Computed values

r2SCAN gives orthorhombic HoNiGa4(150) surface (space group Cmcm) (spin-restricted) a WF of 4.19 eV.
r2SCAN gives the (10-1) surface of Mo2SbS2 (space group P21/m) (remark: on (10−1), nearest to Mo and Sb) a kinetic barrier to dissociation of surface-bound H2O with the r2SCAN meta-GGA of 1.54 eV, a H2O dissociation barrier starting from the gas-phase molecule at the r2SCAN level of 0.86 eV, a r2SCAN final-state (FS) energy of H2O split into neighbouring adsorbates of 0.28 eV and a r2SCAN saddle-point energy for H2O dissociation of 0.864 eV.
HSE06 gives monoclinic InRuO4 (space group P21/c) a calculated minimum direct band gap of 1.90 eV.
derived from a search for surface states (r2SCAN) gives monoclinic SrB2S4 (space group P21/c) a surface-to-bulk band gap ratio (semilocal DFT) of 100 %.